DFT results

With r2SCAN meta-GGA, we obtain for the 96 O atoms in a-InGaZnO4 (cooling rate 3 K/ps) (defect-free, quenched sample 4) (remark: not checked against measurements; a learned potential made the glass) a mean initial-state O 1s binding-energy shift (of the 4 bonded to 2 In and 1 Zn, relative to the mean of all) of -0.40 eV, a mean initial-state O 1s binding-energy shift (of the 4 bonded to 2 In and 2 Zn, relative to the mean of all) of -0.03 eV, a mean initial-state O 1s binding-energy shift (of the 3 bonded to 3 In, relative to the mean of all) of -0.63 eV, a mean initial-state O 1s binding-energy shift (of the 4 bonded to 3 In and 1 Ga, relative to the mean of all) of 0.31 eV, a mean initial-state O 1s binding-energy shift (of the 5 bonded to 3 In and 1 Zn, relative to the mean of all) of 0.07 eV and a mean initial-state O 1s binding-energy shift (of the 4 bonded to 1 In and 2 Ga, relative to the mean of all) of -0.16 eV.